First-principles data

trigonal CaMgCu₂As₂ in P3̄m1 | MACE-MPA-0 (machine-learned potential) | c44 20.75 GPa | Hill-averaged Poisson ratio 0.322 | polycrystalline longitudinal sound velocity 4.259 km/s | vt (polycrystal) 2.182 km/s | Debye characteristic temperature from elastic data 275.1 K